DFT results

tetragonal scheelite BiVO4 [I41/a], +0.8% biaxial strain in the (001) plane by hybrid DFT (HSE06) -> computed smallest direct gap 3.503 eV, hole mass (harmonic mean over directions) 1.079 m_e, energy relative to the unstrained cell 1.161 meV/atom, mean in-plane stress, positive in tension 1.813 GPa
orthorhombic CaB4O7 [Cmcm], (001)-plane biaxial strain: +2.4% by DFT (PBEsol) -> computed smallest direct gap 6.663 eV
monoclinic KTlGe2H6 [Pm] by vdW-DF3-opt2 -> computed smallest direct gap 2.024 eV
triclinic GaB4As3PSb [P1], at a pressure of 3 GPa by hybrid DFT (HSE06) -> computed smallest direct gap 2.363 eV, hole mass (harmonic mean over directions) 0.235 m_e
trigonal LaTiNbO6 [P-31c] by hybrid DFT (HSE06) -> computed smallest direct gap 5.201 eV, hole mass (harmonic mean over directions) 0.865 m_e, shear modulus (Hill average) 59.37 GPa, Young's modulus (Hill average) 157.6 GPa, elastic constant C11 288.8 GPa, elastic constant C12 142.9 GPa
Ta3NbO10 [Cm], -0.8% biaxial strain in the (001) plane by vdW-DF-cx -> computed smallest direct gap 2.037 eV
tetragonal Ti2RuNiBi2 [I-42d], (001)-plane biaxial strain: +0.8% by hybrid DFT (HSE06) -> computed smallest direct gap 0.828 eV, hole mass (harmonic mean over directions) 0.575 m_e, energy relative to the unstrained cell 1.737 meV/atom, mean in-plane stress, positive in tension 1.811 GPa
orthorhombic Li2SiO3 [Cmc2_1], uniaxial strain ε = +3.6% along [010] by GLLB-SC -> computed smallest direct gap 9.142 eV
orthorhombic K2S3 [Cmc2_1] by DFT (PBEsol) -> computed smallest direct gap 1.353 eV
tetragonal NOBrF4 [I4cm], at a pressure of 1 GPa by HSE06+D3 -> computed smallest direct gap 3.100 eV
tetragonal Ba4BiTe2Br [I4/mmm] by WC -> computed smallest direct gap 0.378 eV
hexagonal W2MoSe6 [P-6m2] by DD-RSH-CAM -> computed smallest direct gap 1.766 eV
Ga3Al2P4As [R3m], on the lattice of Ga3Al2P4Sb by hybrid DFT (HSE06) -> computed smallest direct gap 2.141 eV
tetragonal Na2La2SbCl5 [I4/mmm] by PBE0 -> computed smallest direct gap 1.134 eV
monoclinic Si2HCl5 [P2_1/c], uniaxial strain ε = +3.6% along [001] by PBE0 -> computed smallest direct gap 6.930 eV
trigonal ZnGa2S4 [P-3m1], at a pressure of 8 GPa by HSE06+D3 -> computed smallest direct gap 2.015 eV, hole mass (harmonic mean over directions) 0.605 m_e
WMoS3Se, sheet, +1% in-plane uniaxial strain perpendicular to the shortest lattice vector by HISS -> computed smallest direct gap 2.175 eV, hole mass (harmonic mean over directions) 0.393 m_e, energy relative to the unstrained cell 1.341 meV/atom, uniaxial stress, positive in tension 1.461 N/m
monoclinic InAl7As7Bi [Cm] by mBJ -> computed smallest direct gap 1.382 eV
cubic SrGeCl6 [Fm-3m] by DD-RSH-CAM -> computed smallest direct gap 5.335 eV
tetragonal ZnSc2GeN4 [I-42m] by hybrid DFT (HSE06) -> computed smallest direct gap 4.073 eV
trigonal Cd4STe3 [P3m1] by DFT (PBEsol) -> computed smallest direct gap 0.222 eV
rhombohedral In3Ga5As8 [R3m] by hybrid DFT (HSE06) -> computed smallest direct gap 0.585 eV
Hf4ZrSe10, sheet, +3% biaxial strain in its plane by GLLB-SC -> computed smallest direct gap 2.316 eV
MgZnSSe [R3m] by hybrid DFT (HSE06) -> computed smallest direct gap 2.733 eV, hole mass (harmonic mean over directions) 0.458 m_e